First-principles data

* cubic Rh in Fm-3m, no. 225, B-steps, running along a close-packed direction with triangular microfacets, on the (111) surface, Rh atom coordinated by 11 atoms within 3.20 Å, non-reconstructed (221) vicinal with single-height steps separating terraces of width 7.7 Å: PBEsol z − z_bulk (z along the outward normal of the vicinal surface) 0.04 Å, average bond length change relative to bulk -0.2 %, centroid of the occupied d-projected DOS with respect to EF -2.91 eV
* ZB AlN containing 4.17% calcium and 4.17% titanium (cation basis), fully relaxed, single Al44Ca2Ti2N48 SQS: LDA (remark: the same calculation in HSE06 missed its lab check) calculated energy band gap (counting any defect levels) 1.90 eV
* surface reaction Al(CH3)2Cl* + RhCl(PF3)2* ⟶ Al(CH3)2Cl2* + Rh(PF3)2* on the Al/Rh-terminated RhAl(110) slab: RPBE//rev-vdW-DF2 (remark: this method puts whole depositions too far uphill) reaction energy for separately adsorbed reactants and products -0.66 eV
* gaseous BHBr2⁺, doublet, cation of: dibromoborane: ωB97X-D3(BJ) zero-point vibrational energy (ZPVE) 0.368 eV
* the reaction Si2H6* → 2 SiH3* on Si-terminated CoSi2(111): r2SCAN+rVV10//rev-vdW-DF2 (remark: the same calculation in rev-vdW-DF2 missed its lab check) apparent activation energy relative to the gas-phase reactant 0.39 eV
* trigonal LaGeI in P-3m1, no. 164, r²SCAN geometry: PBEsol (remark: without dispersion, so weakly bound layers or chains may lie too far apart) ballistic conductance per unit area across the (0001) plane 0.0292 ×10¹⁵ S/m², ballistic conductance per unit area across the (10-10) plane 0.246 ×10¹⁵ S/m², ballistic conductance per unit area across the (11-20) plane 0.257 ×10¹⁵ S/m², ballistic conductance per unit area across the (10-11) plane 0.235 ×10¹⁵ S/m²
* Langmuir–Hinshelwood step H* + TiF4* → TiF3* + HF* over silicon-terminated C49-TiSi2(021) (a < c < b cell): rev-vdW-DF2 (remark: this method puts whole depositions too far uphill; the surface itself rearranges) reaction energy for separately adsorbed reactants and products 0.57 eV
* gas-phase dissociative electron attachment e⁻ + Hf(CH2Ph)Cl3 → HfCl3 + CH2Ph⁻: ωB97M-V//ωB97X-D3(BJ) (remark: not checked against measurements) thermochemical threshold at 0 K 2.18 eV